formula & space group & theory & vibrational contribution to the free energy at 50 K [meV/atom] & vibrational contribution to the free energy at 100 K [meV/atom] & vibrational contribution to the free energy at 200 K [meV/atom] & vibrational contribution to the free energy at 298 K [meV/atom] & vibrational contribution to the free energy at 600 K [meV/atom] & vibrational contribution to the free energy at 1000 K [meV/atom] \\
\hline
Ag$_{2}$CuSbSe$_{4}$ & I$\bar{4}$2m & r²SCAN+rVV10 & 20 & 12 & -17 & -58 & -227 & -512 \\
PbAl2O4 & Ama2 & r2SCAN meta-GGA & 76 & 74 & 64 & 46 & -40 & -208 \\
Ca$_{2}$LaAgF$_{8}$ & I4/mmm & r2SCAN meta-GGA & 41 & 39 & 25 & 2 & -111 & -320 \\
Pb$_{2}$HgCrO$_{6}$ & P$\bar{1}$ & r²SCAN+rVV10 & 57 & 52 & 34 & 8 & -110 & -323 \\